{"formula": "Zr5Ti4Be12Te3", "sg": "P-62m", "xc": "r²SCAN", "density [g/cm³]": 5.17, "energy above competing phases [meV/atom]": 69, "cohesive energy [eV/atom]": 4.53, "states at Fermi level [per eV per atom]": 0.46}
{"formula": "InCuGeSe₄", "sg": "I4̄", "xc": "r2SCAN+rVV10", "density [g/cm³]": 5.52, "energy above competing phases [meV/atom]": -7, "cohesive energy [eV/atom]": 3.54}
{"formula": "Rh₂SrSi₂", "sg": "I4/mmm", "xc": "r²SCAN", "density [g/cm³]": 6.46, "cohesive energy [eV/atom]": 5.39, "states at Fermi level [per eV per atom]": 0.26}
{"formula": "CoFe₅Ge₆", "sg": "P2/m", "xc": "r²SCAN", "density [g/cm³]": 7.40, "energy above competing phases [meV/atom]": 77, "cohesive energy [eV/atom]": 4.27, "states at Fermi level [per eV per atom]": 0.46}
{"formula": "TiAg₃CsS₄", "sg": "P4̄3m", "xc": "r2SCAN+rVV10", "density [g/cm³]": 4.24, "energy above competing phases [meV/atom]": 56, "cohesive energy [eV/atom]": 3.89}
{"formula": "KRuBr6", "sg": "F-43m", "xc": "r²SCAN", "density [g/cm³]": 3.72, "energy above competing phases [meV/atom]": 30, "cohesive energy [eV/atom]": 2.61}
{"formula": "TlAg3O3", "sg": "I4132", "xc": "r²SCAN", "density [g/cm³]": 6.88, "energy above competing phases [meV/atom]": 170, "cohesive energy [eV/atom]": 2.95, "states at Fermi level [per eV per atom]": 0.22}
{"formula": "SnZrS₃", "sg": "Pnma", "xc": "PBE", "density [g/cm³]": 3.99, "energy above competing phases [meV/atom]": -12, "cohesive energy [eV/atom]": 4.84, "measured": "density 4.302 g/cm³ (orthorhombic, calculated from X-ray cell)"}
{"formula": "Bi2Mn4Se7", "sg": "R3m", "xc": "r2SCAN+rVV10", "density [g/cm³]": 6.56, "energy above competing phases [meV/atom]": 26, "cohesive energy [eV/atom]": 3.63}
{"formula": "RbCaCl3", "sg": "Pnma", "xc": "r²SCAN", "density [g/cm³]": 2.56, "energy above competing phases [meV/atom]": -25, "cohesive energy [eV/atom]": 3.93}
{"formula": "In₂Pt₃", "sg": "R3̄m", "xc": "r²SCAN", "density [g/cm³]": 14.31, "energy above competing phases [meV/atom]": 11, "cohesive energy [eV/atom]": 4.94, "states at Fermi level [per eV per atom]": 0.29}
{"formula": "Cu₂YLuTe₄", "sg": "P2/m", "xc": "r2SCAN+rVV10", "density [g/cm³]": 6.87, "energy above competing phases [meV/atom]": 26, "cohesive energy [eV/atom]": 4.41}
{"formula": "Bi₂GeTe₄", "sg": "R3̄m", "xc": "vdW-DF3-opt2", "density [g/cm³]": 7.34, "energy above competing phases [meV/atom]": 5, "measured": "density 7.54 g/cm³ (hexagonal)"}
{"formula": "Pb3V2O8", "sg": "R-3m", "xc": "r²SCAN", "density [g/cm³]": 7.49, "energy above competing phases [meV/atom]": 22, "cohesive energy [eV/atom]": 5.17}
{"formula": "FeMn₃Nb₂", "sg": "P6₃/mmc", "xc": "r²SCAN", "density [g/cm³]": 8.11, "cohesive energy [eV/atom]": 4.56, "states at Fermi level [per eV per atom]": 0.753}
{"formula": "Ti₃ScB₅O", "sg": "Cmcm", "xc": "r²SCAN", "density [g/cm³]": 4.55, "energy above competing phases [meV/atom]": 19, "cohesive energy [eV/atom]": 6.66, "states at Fermi level [per eV per atom]": 0.37}
{"formula": "Ba3FeN3", "sg": "P63/m", "xc": "r²SCAN", "density [g/cm³]": 5.36, "energy above competing phases [meV/atom]": -57}
{"formula": "Tl₂SeO₃", "sg": "P3̄m1", "xc": "r2SCAN+rVV10", "density [g/cm³]": 7.32, "cohesive energy [eV/atom]": 3.55}
{"formula": "CdZr₄Si₂", "sg": "Cmmm", "xc": "r²SCAN", "density [g/cm³]": 6.59, "cohesive energy [eV/atom]": 5.14, "states at Fermi level [per eV per atom]": 0.51}
{"formula": "Ga₈Sr₂Li₉", "sg": "R3̄m", "xc": "r²SCAN", "density [g/cm³]": 3.90, "energy above competing phases [meV/atom]": 90, "cohesive energy [eV/atom]": 2.44, "states at Fermi level [per eV per atom]": 0.32}
{"formula": "PtCuBe2", "sg": "Fm-3m", "xc": "PBEsol", "density [g/cm³]": 10.99, "states at Fermi level [per eV per atom]": 0.30}
{"formula": "ordered Hf₀.₅Zr₀.₅O₂", "sg": "P2₁", "xc": "r²SCAN", "density [g/cm³]": 8.20, "energy above competing phases [meV/atom]": 19, "cohesive energy [eV/atom]": 7.66}
{"formula": "Pt₂Ni₂FeTh", "sg": "Amm2", "xc": "r²SCAN", "density [g/cm³]": 13.80, "energy above competing phases [meV/atom]": 132, "cohesive energy [eV/atom]": 5.80, "states at Fermi level [per eV per atom]": 0.72}
{"formula": "Al₄O₉B₂", "sg": "P3̄c1", "xc": "r²SCAN", "density [g/cm³]": 3.39, "energy above competing phases [meV/atom]": 111, "cohesive energy [eV/atom]": 6.46}